Simulation summary

| formula | space group | system | functional | remark | result |
|---|---|---|---|---|---|
| Y2Pt3NiGe4 | C222 | Ga substituting for Ge (site 2 of 3), 1 in 12 | DFT-HSE06 | - | substitution energy -0.55 eV |
| MgCdZn₂Se₃S | Cm | - | DFT-HSE06 | doubtful: it includes the strain energy of another functional's geometry | energy of mixing from MgCdZn2S4 and MgCdZn2Se4 in the R3m structure -5.685 meV/atom |
| zirconium tungstate (ZrW₂O₈) | P3̄m1 | - | rev-vdW-DF2 | - | highest zone-centre vibration of the computed cell 1017 cm⁻¹ |
| CsKTl₂Se₄ | I422 | - | DFT-HSE06 | - | density 5.646 g/cm³; mean distance to the nearest neighbour 2.918 Å; lattice constant a 8.533 Å; lattice constant c 7.244 Å; mean distance from K to its 10 nearest neighbours 3.659 Å; mean distance from Cs to its 10 nearest neighbours 3.659 Å |
| Sb6Se4Te5 | C2/m | sheet, 2 layers | PBEsol+D3(BJ) | doubtful: the gap is so narrow that the bands may be crossed or inverted | calculated band gap 0.10 eV |
| In₄Ga₃Sb₇ | I4̄m2 | Al_Ga (site 2 of 2), 1 in 6 | PBE0-1/3+SOC | - | calculated widest gap near the Fermi level 1.157 eV; calculated gap between filled and empty levels 1.157 eV |
| K₂MgSnTe₄ (100) surface | I4̄2m | 17.1 Å film | DFT-PBEsol | - | electron affinity 4.35 eV |
| Sc₃RuRh₂Ga₃ | P6̄2m | Ga_Rh×, 27-atom cell, from the pure elements | DFT-r2SCAN | - | formation energy 0.51 eV |
| Au3SnSb2 | I4/mmm | (100) surface, 4.0 Å film | DFT-HSE06 | doubtful: it includes the strain energy of another functional's geometry | surface energy 0.45 J/m² |
| Sr₃NbTi₂O₉ | Cmmm | V_O× (site 4 of 4), 30-atom cell | mBEEF | - | density of states within about 0.4 eV of the Fermi level 0.275 states/eV per atom |
| Ti5Ru6Al | Immm | neutral Ru vacancy (next to 1 Al and 7 Ti), 24-atom cell | r²SCAN+SOC | - | density of states within about 0.4 eV of the Fermi level 0.457 states/eV per atom |
| Heusler HfPd₂Sn (110) surface | - | 11.5 Å film | HISS | - | work function 4.37 eV |
| InGa₄ScN₆ | Pmm2 | - | MACE-MPA-0 (machine-learned potential) | - | shear modulus (Hill average) 68.97 GPa; Young's modulus (Hill average) 177.5 GPa; highest zone-centre vibration of the computed cell 668.5 cm⁻¹; energy of mixing from Ga5ScN6 and In5ScN6 in the Pmm2 structure 9.370 meV/atom; Poisson's ratio (Hill average) 0.287; longitudinal speed of sound in a polycrystal 6.375 km/s |
| Heusler FeCo₂Ge | Fm3̄m | Pb_Ge, 12.5% Pb | OFR2 | - | density of states within about 0.4 eV of the Fermi level 0.815 states/eV per atom; spin polarisation near the Fermi level -58.07 %; net spin moment of the cell 46.71 μB; largest spin moment on one atom 2.973 μB |
| Ca₄GeTe₂S₃ | C2 | - | TPSS | - | volume 26.6 Å³ per atom |
| Nb4W3 | R-3m | (0001) surface, 13.0 Å film | HISS+SOC | - | calculated band gap 0.00 eV |
| TiTaIr₂ (110) surface | P4/mmm | 4.1 Å film | DFT-HSE06 | - | calculated band gap 0.00 eV |
| RbSb | P2₁/c | S_Sb (8-fold site), 1 in 16 | DFT (LDA) | - | net spin moment of the cell 1 μB; largest spin moment on one atom 0.448 μB |
| ZrTiTe₃ (010) surface | P2₁/m | 7.6 Å film | DFT (LDA) | doubtful: the gap is so narrow that the bands may be crossed or inverted | calculated smallest direct gap 0.200 eV |
| ScRu₂Ga₂ | P4/mbm | Sc_Ru×, 30-atom cell, from the pure elements | DFT-r2SCAN | doubtful: the cell's symmetry or starting geometry may have kept it from a lower structure | formation energy 0.66 eV |
| tin monosulfide (SnS) | Amm2 | - | DFT-r2SCAN | - | density of states within about 0.4 eV of the Fermi level 0.049 states/eV per atom |
| CaYRh₄Sn₂ | P6̄m2 | - | DFT-PBEsol | - | bulk modulus 91 GPa |
| HgInPSe | R3m | Ga_In, 14.3% Ga | DFT-PBEsol | - | calculated gap between filled and empty levels 0.000 eV |
| Nb₄VRu | P4/mmm | Pd_Ru, 1 in 4 | DFT-PBEsol | - | density of states within about 0.4 eV of the Fermi level 0.970 states/eV per atom |